Calculated properties

formula & space group & theory & result \\
\hline
ZnSr$_{2}$AsN & P2$_{1}$/m & r2SCAN & r2SCAN gap without SOC 1.09 eV \\
SnMgY & I4/mmm & r2SCAN & ρλ along the worst axis 56.9 ×10⁻¹⁶ Ω m² \\
CuSrP$_{2}$ & Fmm2 & r2SCAN & Cu quadrupolar coupling constant C$_{Q}$ (absolute value) 8.94 MHz; highest-frequency Cu NQR line 4.56 MHz \\
RuHfSr$_{3}$O$_{7}$ & I4mm & r2SCAN & molecular-field ordering temperature 462 K; Θ$_{CW}$ 462 K; width of the magnon spectrum 321 meV \\
Zn$_{6}$AgTi$_{5}$ & Immm & r2SCAN & K$_{0}$ 112 GPa \\
Pd$_{9}$Si$_{2}$Sb & P4/mmm & r2SCAN & D(E$_{F}$) 0.31 per eV per atom \\
AlB2-type GdB$_{2}$ & - & r2SCAN & K$_{0}$ 150 GPa \\
(NH$_{4}$)$_{2}$C$_{4}$O$_{4}$ & C2/m & r2SCAN+rVV10 & electron effective mass 2.10 m0 \\